According to detailed balance with unit sticking on RPBE//rev-vdW-DF2, SiF2 adsorbed on Si-terminated tetragonal WSi2(112) (remark: the same calculation in rev-vdW-DF2 missed its lab check on binding energies) has a log₁₀ of the desorption rate coefficient in s⁻¹ at 200 °C of 3.2, a log₁₀ of the desorption rate coefficient in s⁻¹ at 300 °C of 5.6 and a log₁₀ of the desorption rate coefficient in s⁻¹ at 400 °C of 7.2. At the ωB97M-V//r2SCAN+rVV10 level, Co(CO)3(NO) adsorbed on bare Ge(100), with buckled dimers (p(2×2)) (coverage 0.78 per nm², intact) (remark: the same calculation in r2SCAN+rVV10 missed its lab check) shows an adsorbate binding energy Eb (more negative = stronger binding) of -1.37 eV.